formula, system, theory, remark, Fermi level above the conduction band edge [eV]
F-43m CdTe host with aluminum incorporated at 1.56% of the cadmium lattice positions (2.3×10²⁰ cm⁻³), "ordered doping with neutral centers, lattice parameters constrained to undoped r2SCAN+rVV10 values, excluding spin-orbit coupling", LAK on r²SCAN geometries, not checked against measurements, 0.733